Calculated properties

hexagonal cobalt(II) telluride (CoTe) (No. 194) / GGA-PBEsol / volume 16.7 Å³ per atom
Sc6Bi2SbS3 (C2/m), +0.8% uniaxial strain along [010] / HSE06 hybrid DFT / volume 21.6 Å³ per atom
rhombohedral aluminum nitride (AlN) (No. 160) / r2SCAN meta-GGA / bulk modulus B0 212 GPa [measured: AlN (hexagonal, P63mc): bulk modulus 207.9 GPa]
orthorhombic calcium indate (CaIn2O4) (No. 63), +1.5% equibiaxial strain in (100) / HSE06 hybrid DFT / a-axis lattice constant 3.174 Å / lattice constant b 10.72 Å / length of lattice vector c 10.61 Å / calculated density 6.140 g/cc / average nearest-neighbor distance ⟨dNN⟩ 2.186 Å / shortest Ca–X distance (X in the first shell) 2.303 Å